{"compound": "the aqueous equilibrium [Zn(H2O)6]²⁺ + C6H18N4 ⇌ [Zn(C6H18N4)(H2O)2]²⁺ + 4 H2O", "system": "ligand, in any protonation state: triethylenetetramine", "method": "PBE0-D3(BJ)/SMD//B3LYP-D4 with no outer waters", "remark": "the same calculation in ωB97M-V/SMD missed its lab check; the method's mean absolute error on like measurements is 10.0 log units", "log10 of the binding constant at 25 °C": 26.7}
{"compound": "amorphous gallium-zinc oxide (1:5 Ga:Zn)", "system": "O atom (bonded to 1 Ga and 3 Zn; to 3 Zn without the defect; 2.90 Å from the defect) at interstitial H (charge -1; as H on metal; nearest metals Zn at 1.7 Å, Zn at 1.8 Å, Zn at 2.9 Å, Zn at 3.0 Å and Ga at 3.1 Å)", "method": "HSE06 on r2SCAN geometries", "remark": "such values missed their lab check; a learned potential made the glass; usually not the lowest form at this charge", "quadrupole coupling C_Q of ¹⁷O [MHz]": -1.77}
{"compound": "H interstitial in amorphous In-Sn-Zn-O (In:Sn:Zn = 3:1:2)", "system": "145-atom supercell, sample 2", "method": "HSE06 + transition-state theory with r2SCAN prefactors", "remark": "a learned potential made the glass; the activation energy is too high, to judge by measurements on In-Ga-Zn oxides", "log10 of the defect's diffusivity in cm²/s (charge +1, at 100 °C)": -15.1, "log10 of the defect's diffusivity in cm²/s (charge +1, at 200 °C)": -12.4, "log10 of the defect's diffusivity in cm²/s (charge +1, at 300 °C)": -10.6, "log10 of the defect's diffusivity in cm²/s (charge +1, at 400 °C)": -9.4}
{"compound": "In-Ga-Zn oxide (amorphous, 2:3:1 metal atomic ratio)", "system": "Ga atom (bonded to 5 O; 2.97 Å from the defect) at an O vacancy with one H 6.0 Å away (charge -1; as H on metal; the missing O was bonded to 1 In and 2 Ga; the metals nearest to the vacant site are In at 2.0 Å, Zn at 2.3 Å, Ga at 2.5 Å, Ga at 3.0 Å and In at 3.1 Å)", "method": "r2SCAN", "remark": "not checked against measurements; a learned potential made the glass; it may ionize in a larger cell; metals trap two of the electrons, and in HSE06 such forms are almost never as stable as charge +1; without the cell's charged background, about 0.2 eV higher per unit of positive charge; with the core hole its sign may differ", "initial-state Ga 1s binding-energy shift (relative to its element's mean in the defect-free film) [eV]": -0.13, "initial-state Ga 1s binding-energy shift (relative to the same atom without the defect) [eV]": -0.07}